{"formula": "triclinic La5YSc2O12", "sg": "P1, no. 1", "xc": "DD-RSH-CAM", "calculated energy gap [eV]": 6.97}
{"formula": "cubic Cd3PbS4", "sg": "Pm-3m, no. 221", "xc": "BLYP", "near-Fermi-level density of states (DOS, window half-width ≈ 0.4 eV) [states/eV per atom]": 0.140, "Hill shear modulus [GPa]": 26.70, "isotropic Young's modulus in the Voigt–Reuss–Hill (VRH) scheme [GPa]": 68.73, "Poisson's ratio from the Hill-averaged bulk and shear moduli": 0.287, "polycrystalline longitudinal elastic wave velocity v_l [km s⁻¹]": 3.909, "shear sound speed (polycrystalline) [km s⁻¹]": 2.135}
{"formula": "rhombohedral ScFBrI", "sg": "R3m, no. 160", "xc": "HSE06+D3(BJ)", "V/N [Å^3/atom]": 22.2}
{"formula": "tetragonal SrMg2Ag4", "sg": "I4/mmm, no. 139", "xc": "HSE", "remark": "doubtful", "near-Fermi-level density of states (DOS, window half-width ≈ 0.2 eV) [states/eV per atom]": 0.267}
{"formula": "MnCo4Ga3", "sg": "R-3m", "case": "-3.6% biaxial strain in the (0001) plane", "xc": "GGA-PBEsol", "remark": "without LO-TO splitting", "highest phonon wavenumber at q = 0 (without LO–TO splitting) [cm⁻¹]": 312}
{"formula": "rhombohedral HfZrNiGa3", "sg": "R3m, no. 160", "xc": "HSE", "near-Fermi-level density of states (DOS, window half-width ≈ 0.4 eV) [states/eV per atom]": 0.560, "highest Gamma-point phonon wavenumber of the calculated cell [cm⁻¹]": 295.9, "alloy formation enthalpy from the R-3m parent compounds Hf2NiGa3 and Zr2NiGa3 [meV/atom]": 0.752}
{"formula": "monoclinic BaZrAsPO8", "sg": "Cm, no. 8", "case": "under biaxial strain of -0.8% in the (001) plane", "xc": "PET-OMAD-S+D3(BJ) (machine-learned potential)", "strain energy E_s [meV/atom]": 0.700, "mean in-plane stress σ_∥ (positive = tensile) [GPa]": -0.958}
{"formula": "trigonal NaInS2", "sg": "P-3m1, no. 164", "xc": "WC", "E_f [eV/atom]": -1.03}
{"formula": "delafossite copper indium oxide", "sg": "R-3m, no. 166", "case": "uniaxial [11-20] strain of +0.75%", "xc": "MACE-MPA-0 (machine-learned potential)", "lowest optical phonon frequency at Γ (imaginary shown as negative) [cm⁻¹]": 112.2}
{"formula": "rhombohedral Al4Ga2Sb5As", "sg": "R3, no. 146", "xc": "MACE-MPA-0 (machine-learned potential)", "elastic constant C44 [GPa]": 23.35, "highest Gamma-point phonon wavenumber of the calculated cell [cm⁻¹]": 293.9, "alloy formation enthalpy from the R3 parent compounds Al2GaSb3 and Al2GaAs3 [meV/atom]": 6.701, "Poisson's ratio from the Hill-averaged bulk and shear moduli": 0.286, "Vickers hardness (empirical model) [GPa]": 3.959, "polycrystalline longitudinal elastic wave velocity v_l [km s⁻¹]": 4.411}
{"formula": "monoclinic NaSr2AcTe2Se2", "sg": "P2/m, no. 10", "case": "uniaxial [010] strain of +3%", "xc": "r²SCAN", "longest center-to-vertex distance in the Se coordination polyhedron [Å]": 3.367, "mean transverse strain ε_trans [%]": -0.730}
{"formula": "tetragonal Cs2ZnF4", "sg": "I4/mmm, no. 139", "xc": "HSE", "B_0 [GPa]": 29}
{"formula": "HgAlSCl", "sg": "P3m1", "xc": "rVV10", "lowest optical phonon frequency at Γ (imaginary shown as negative) [cm⁻¹]": 23.51}
{"formula": "hexagonal CuAgBi", "sg": "P63mc, no. 186", "case": "using the CuInBi cell parameters", "xc": "vdW-DF3-opt2", "near-Fermi-level density of states (DOS, window half-width ≈ 0.2 eV) [states/eV per atom]": 0.454}
{"formula": "orthorhombic Nb2WCN2", "sg": "Amm2, no. 38", "case": "under +4.5% shear between [010] and [001]", "xc": "SOGGA", "near-Fermi-level density of states (DOS, window half-width ≈ 0.2 eV) [states/eV per atom]": 0.172, "strain energy E_s [meV/atom]": 13.51, "shear stress component [GPa]": 9.338}
{"formula": "monoclinic Au3Cu2Ag", "sg": "C2/m, no. 12", "xc": "GGA-PBEsol", "remark": "doubtful: the cell and its end members may not have kept one structure", "alloy formation enthalpy from the P4/mmm parent compounds AuCu and AuAg [meV/atom]": 31.34}
{"formula": "hexagonal Ba2Ga3Si", "sg": "P6/mmm, no. 191", "case": "under biaxial strain of -1% in the (11-20) plane", "xc": "optB86b-vdW", "near-Fermi-level density of states (DOS, window half-width ≈ 0.4 eV) [states/eV per atom]": 0.505}
{"formula": "rhombohedral CSi4", "sg": "R-3m, no. 166", "xc": "GGA-PBEsol", "calculated energy gap [eV]": 0.00, "measured": "Si0.8C0.2 (alloy, amorphous): band gap = 2.0 eV (film, plasma-deposited from SiH4 and C2H4)"}
{"formula": "rhombohedral ordered Hg0.25Zn0.75Se0.5Te0.5", "sg": "R3m, no. 160", "case": "uniaxial [1-100] strain of +2%", "xc": "PBEsol+D3", "V/N [Å^3/atom]": 26.6}
{"formula": "Ti2Pb", "sg": "Cmcm", "xc": "vdW-DF3-opt2", "calculated energy gap [eV]": 0.00}
{"formula": "orthorhombic Li2CsCl3", "sg": "Immm, no. 71", "xc": "r2SCAN+SOC", "calculated E_g (direct) [eV]": 6.173}
{"formula": "triclinic ZnInGaTeS3", "sg": "P1, no. 1", "xc": "GGA-PBEsol", "V/N [Å^3/atom]": 24.2}
{"formula": "tetragonal Ca5Au2O8", "sg": "I4/mmm, no. 139", "xc": "SG4", "V/N [Å^3/atom]": 13.0}
{"formula": "trigonal KHgInBr6", "sg": "P312, no. 149", "xc": "GGA-PBEsol", "remark": "doubtful", "harmonic mean of the directional hole effective masses [mₑ]": 2.402}